According to HSE06 hybrid DFT, a Hf-on-Ti substitution (14-fold site) in AlRu5Ti4 (P4/mmm) (doped with 25% hafnium) has a density of electronic states g(E) within roughly 0.4 eV on either side of the Fermi level of 0.182 states/eV per atom.

According to r2SCAN meta-GGA, a neutral Co vacancy in VCoPtPd (I-4m2) (32-atom cell) (remark: doubtful) has an average displacement of first-nearest-neighbor atoms away from the defect site of -0.006 Å and a largest host-atom relaxation distance of 0.022 Å.

At the DFT (PBEsol) level, the Al2LaMgPt4(11-20) surface (R-3m) (8.6 Å thick layer) shows a work function Φ of 4.23 eV.

At the HISS level, a nanosheet of AgBSe2 shows an ionisation energy of 6.52 eV.

According to r2SCAN meta-GGA, HfIn2O7Si (Cm) has a compression modulus of 132 GPa.

At the DFT-LDA level, the MgRhSi2(010) surface (Cmcm) (17.9 Å thick layer) shows a density of electronic states g(E) within roughly 0.2 eV on either side of the Fermi level of 0.250 states/eV per atom.

At the r2SCAN meta-GGA level, NaSbSe2 (C2/m) shows a strong optical absorption onset E_onset at 10 μm⁻¹ of 2.036 eV, a R at 589 nm of 41.15 %, a n at 589 nm of 4.508, a 589 nm extinction coefficient of 0.548, a n at 193 nm of 0.529 and a 193 nm extinction coefficient of 1.545.

According to HSE06 hybrid DFT, K2IrF6 (potassium hexafluoroiridate(IV)) (P-3m1) has a calculated widest DOS gap near the Fermi level E_F of 2.504 eV, a calculated E_LUMO − E_HOMO of 1.945 eV and a max. atomic spin moment m_s of 0.797 μ_B.

At the DFT (PBEsol) level, the (010) surface of V5MnRu6 (Cmmm) (6.3 Å film) (remark: not the ground state) shows a surface energy γ of 2.87 J m-2.

According to MGGAC, Mg3MnN3 (P3) has a max. atomic spin moment m_s of 1.924 μ_B.

At the DD-r2SCANH level, a C-on-N substitution (site 4 of 4) in Mg2N4SiSn (P2_1) (1 of 16 replaced) shows a calculated widest DOS gap near the Fermi level E_F of 2.722 eV, a calculated E_LUMO − E_HOMO of 2.722 eV, a total spin moment m_s of the cell of 1 μ_B and a max. atomic spin moment m_s of 0.374 μ_B.

According to PET-OMat-S (machine-learned potential), As2BiP2Sb3Sc8 (C2/m) has a polycrystalline shear wave velocity of 2.709 km s⁻¹ and a θ_D from the mean sound velocity of 317.2 K.

At the r2SCAN meta-GGA level, Ca5MnP4 (Cm) (remark: not the ground state) shows a max. atomic spin moment m_s of 4.235 μ_B.

At the r2SCAN+SOC level, the IrMgSc2(110) surface (P4/mmm) (8.8 Å thick layer) shows a work function Φ of 3.60 eV.

At the DFT-LDA level, the Ir4Ni(0001) surface (R-3m) (10.7 Å thick layer) shows a density of electronic states g(E) within roughly 0.2 eV on either side of the Fermi level of 1.675 states/eV per atom.

According to OFR2, a Pb-on-Ge substitution in Heusler Co2FeGe (doped with 25% lead) has a density of electronic states g(E) within roughly 0.4 eV on either side of the Fermi level of 0.766 states/eV per atom, a spin polarization near the Fermi level of -53.52 %, a total spin moment m_s of the cell of 23.2 μ_B and a max. atomic spin moment m_s of 2.982 μ_B.

At the DFT (PBEsol) level, a neutral missing K atom in HInKSb (R3m) (52-atom supercell, referenced to the pure elements) (remark: doubtful) shows a defect formation energy of 2.06 eV.

According to MS-PBEl, Cd2Hg2MgTe5 (Cm) has a calculated widest DOS gap near the Fermi level E_F of 0.499 eV and a calculated E_LUMO − E_HOMO of 0.499 eV.

According to DFT-LDA, C substituting for N (next to 4 B) in AlBN2 (C222) (under +3% of biaxial strain in the (110) plane ({100} on the underlying cubic axes), 1 in 16) has a total spin moment m_s of the cell of 0.998 μ_B and a max. atomic spin moment m_s of 0.346 μ_B.

At the HSE06 hybrid DFT level, a (001) film of Sc2GaSn3 (about 8 Å thick (on the ordered crystal's own axes), with Al for the outermost Sn) shows a work function Φ of 3.59 eV.

At the r2SCAN+D4 level, the ordered LiBr0.5I0.5(110) surface (I-42d) (10.7 Å thick layer) shows a calculated min. direct gap of 5.210 eV.

At the r2SCAN meta-GGA level, Cu2NiRu6 (Immm) shows a ΔH_f of 0.14 eV/atom.

At the r2SCAN+rVV10 level, Cl6CsInPb (P312) shows a calculated widest DOS gap near the Fermi level E_F of 3.853 eV and a calculated E_LUMO − E_HOMO of 3.853 eV.

According to MS2, Br6LaNaSr (P3) has a calculated widest DOS gap near the Fermi level E_F of 3.708 eV and a calculated E_LUMO − E_HOMO of 3.708 eV.

At the HSE06 hybrid DFT level, a Cd-on-Al substitution in AlCaCu2S4 (I-42m) (1 of 4 replaced) (remark: doubtful: it includes the strain energy of another functional's geometry) shows a substitution energy E_sub of 2.82 eV.

At the LAK level, a neutral Ta-on-Al antisite in TaPd6Al (P4/mmm) (32-atom cell, from the pure elements) (remark: doubtful: it includes the strain energy of another functional's geometry) shows a defect formation energy of 2.08 eV.

At the PET-OMAD-S (machine-learned potential) level, a neutral missing Sc atom (next to 4 Ag and 9 Sc) in AgRuSc4 (P4/mmm) (24-atom supercell, referenced to the pure elements) shows a defect formation energy of 1.56 eV.

According to r2SCAN+D3(BJ)-ATM, an Ir-on-Al substitution in wurtzite aluminium nitride (P6_3mc) (1 of 24 replaced) (remark: doubtful: the cell isn't fully relaxed) has a total spin moment m_s of the cell of 2 μ_B and a max. atomic spin moment m_s of 0.918 μ_B.

When Zr (α (hcp), P63/mmc) is measured, the mean surface energy is 1.9 J/m². At the PET-OMAD-S (machine-learned potential) level, the fcc zirconium(110) surface (14.2 Å thick layer) shows a surface energy γ of 1.74 J m-2.

At the BEEF-vdW level, the (100) surface of Cs2IrClBr5 (I4mm) (3.7 Å film) (remark: doubtful: it includes the strain energy of another functional's geometry) shows a surface energy γ of 0.17 J m-2.

At the r2SCAN meta-GGA level, a W-on-Ta substitution in MAX-phase CGaTa2 (1 of 16 replaced) shows a density of electronic states g(E) within roughly 0.4 eV on either side of the Fermi level of 0.346 states/eV per atom.

At the r2SCAN meta-GGA level, the C6TaV5(010) surface (C2/m) (8.9 Å thick layer) shows an average nearest-neighbor distance ⟨d_NN⟩ of 2.015 Å, a height difference between the highest and lowest nuclei in the film of 7.527 Å and a minimum nearest-neighbour distance of 1.943 Å.